Calculated properties

A neutral W vacancy in W (space group Pm-3n) (the lowest of the inequivalent W sites) was studied in r2SCAN+rVV10 on rescaled r2SCAN geometries (remark: not checked against measurements), where its formation energy E_f equals 3.9 eV. Experimentally, W (bcc, Im-3m) has a vacancy formation energy of 3.6 eV (quenching).

A neutral V_Ag center in Ag (space group Fm-3m, #225) was studied in RPBE on rescaled r2SCAN geometries (remark: not checked against measurements), where its formation energy E_f equals 0.6 eV. In experiments on Ag (Fm-3m), the vacancy formation energy is 1.04 eV (quenched-in resistivity).

Within r2SCAN, a neutral V_O center in IrO2 (space group P42/mnm, #136) (removed O referred to the pure element) (remark: not checked against measurements) is found to have a formation energy E_f of 3.6 eV.